formula	space group	system	theory	remark	result	experiment
intermetallic Ba$_{8}$AuIn$_{2}$	C2/m, No. 12	-	r2SCAN+SOC	-	DOS near E$_{F}$ (about ±0.4 eV) 0.912 states/eV per atom	-
ordered Hf$_{0.25}$Zr$_{0.125}$Ti$_{0.625}$N	R3m, No. 160	W substitutional on Ti (site 5 of 5), x_W = 6.67%	GGA-PBEsol	-	DOS near E$_{F}$ (about ±0.4 eV) 0.379 states/eV per atom	-
(001) V$_{3}$B$_{3}$C surface	Cmcm, No. 63	7.4 Å thick layer	HSEsol	-	DOS near E$_{F}$ (about ±0.2 eV) 0.338 states/eV per atom	-
(110) Heusler ScPd$_{2}$Al surface	Fm-3m, No. 225	4.5 Å thick layer	r2SCAN+SOC	doubtful: it includes the strain energy of another functional's geometry	surface energy 1.3 J/m²	-
(001) aluminum surface	-	12.0 Å thick layer	rSCAN	-	electron work function 4.4 eV	work function 4.41 eV (fcc, (001) face)
ScAgP$_{2}$Se$_{6}$	P-31c, No. 163	nanosheet, 4 monolayers	r2SCAN+D3(BJ)-ATM	-	electron affinity χ 4.1 eV	-
intermetallic Ag$_{8}$Sn	I4/mmm, No. 139	-	r2SCAN+SOC	-	E$_{f}$ 0.0 eV atom⁻¹	-
ordered Sc$_{0.5}$In$_{1.5}$ZnN	Amm2, No. 38	-	PET-MAD-S 1.6 (machine-learned potential)	-	maximum zone-centre phonon frequency ω$_{max}$ of the modelled cell 485.2 1/cm	-
intermetallic Nb$_{3}$W	R-3m, No. 166	neutral W on the Nb site, 32-atom host supercell, Nb-rich regime	r2SCAN+SOC	doubtful: it includes the strain energy of another functional's geometry	energy of formation 0.0 eV	-
ScSbO$_{4}$	I4$_{1}$md, No. 109	Sn substitutional on Sb, 1 of 4 replaced	DD-RSH-CAM	-	calculated energy of the lowest unoccupied state relative to the highest occupied state 2.062 eV; net spin magnetic moment per cell 1 Bohr magnetons; maximum local spin moment 0.368 Bohr magnetons	-
NaAgF$_{2}$ (sodium silver fluoride)	C2/m, No. 12	(100) facet, 5.4 Å thick layer	HSE	-	ionisation energy 6.8 eV	-
ScGeSb3Te7	P3m1	neutral Te vacancy (site 7 of 7), 36-atom cell	r2SCAN+rVV10	doubtful	net spin magnetic moment per cell 0.222 Bohr magnetons; maximum local spin moment 0.045 Bohr magnetons	-
CdZnO2	I-42d	Al substituting for Zn, 1 in 8	r²SCAN	-	lattice parameter a 4.888 Å; c 9.189 Å; average distance from the dopant site to its 4 nearest neighbors 1.786 Å; volume change per atom -0.756 %	-
hexagonal uranium sesquinitride	-	-	HSE	doubtful: it includes the strain energy of another functional's geometry	E$_{f}$ -1.6 eV atom⁻¹	U2N3 (Ia-3): formation enthalpy -169 kcal/mol, or -1.47 eV/atom (298 K)
BaCa$_{2}$MgSe$_{4}$ (barium calcium magnesium selenide)	Cmcm, No. 63	Cl substitutional on Se (next to 4 Ca), 1 of 16 replaced	PET-MAD-S 1.6 (machine-learned potential)	-	substitution energy E$_{sub}$ -0.5 eV	-
Ba4Zn2N2AsP	Pm	-	r²SCAN	-	volume 26 Å^3/atom	-
Ta2Ru	P4/mmm	-	AM05	-	DOS near E$_{F}$ (about ±0.2 eV) 0.822 states/eV per atom	-
parkerite-type Ni$_{3}$Bi$_{2}$Se$_{2}$	-	Al substitutional on Ni (site 1 of 3), 1 of 12 replaced	HSE	-	substitution energy E$_{sub}$ 0.7 eV	-
LiInF3	P-1	-	r²SCAN	-	calculated minimum direct energy gap 4.154 eV	-
MgB$_{2}$F$_{8}$	C2/m, No. 12	nanosheet, 2 monolayers	HSE06+D3	-	calculated band-gap energy 10.4 eV	-
alpha-cristobalite SiO2	P41212	(001) surface, 8.8 Å film	optB88-vdW	doubtful: it includes the strain energy of another functional's geometry	surface energy 2.0 J/m²	SiO2 (amorphous): mean surface energy 0.27 J/m² (surface enthalpy)
ordered Mg$_{0.75}$Zn$_{0.25}$O	C2/c, No. 15	Na substitutional on Mg (site 2 of 2), 1 of 12 replaced	HSE	doubtful: it includes the strain energy of another functional's geometry	substitution energy E$_{sub}$ 5.0 eV	-
(110) intermetallic Sc$_{3}$AgIn$_{2}$ surface	P4/mmm, No. 123	9.5 Å thick layer	HISS	doubtful: it includes the strain energy of another functional's geometry	surface energy 1.2 J/m²	-
intermetallic SrAu$_{2}$Al$_{2}$	-	slab model of the (100) surface, ≈9-Å-thick layer, indices in the ordered crystal's lattice basis	GGA-PBEsol	-	electron work function 3.8 eV	-
intermetallic ScNi$_{4}$Au	F-43m, No. 216	Zn substitutional on Ni, x_Zn = 25%	PBEsol+DMFT	-	largest paramagnetic-state d-shell local moment at long times 0.073 Bohr magnetons; max. d-shell μ$_{inst}$ 0.979 Bohr magnetons	-
PtFeO2	R-3m	(11-20) surface, 4.2 Å film	HSE	doubtful: the run may have ended in a false, metastable or unconverged electronic or spin state	calculated band-gap energy 0.0 eV	-
BaAlGaSe$_{4}$ (barium aluminum gallium selenide)	Ama2, No. 40	-	r²SCAN	-	B$_{0}$ 30 GPa	-
HfTa$_{2}$Nb$_{2}$C$_{5}$ (hafnium tantalum niobium carbide)	C2/m, No. 12	neutral interstitial C, 30-atom cell, μ$_{i}$ = μ$_{i}$(pure element)	PET-OMat-S (machine-learned potential)	-	energy of formation 4.9 eV	-
intermetallic V$_{2}$Pd$_{3}$Au$_{3}$	Fmmm, No. 69	-	OFR2	-	magnetic moment 0.7 μB/atom	-
Ga$_{2}$Al$_{5}$Sb$_{7}$ (gallium aluminum antimonide)	R3m, No. 160	neutral Al-site vacancy (site 4 of 5), 42-atom cell, μ$_{i}$ = μ$_{i}$(pure element)	HSE	doubtful: it includes the strain energy of another functional's geometry	energy of formation 3.4 eV	-
GeAs2	-	neutral As vacancy (site 4 of 4) in a sheet, 48-atom cell	WC	-	ionisation energy 5.1 eV	-
AgIn4	I4/m	(100) surface, 6.9 Å film	HSE	-	calculated band-gap energy 0.0 eV	-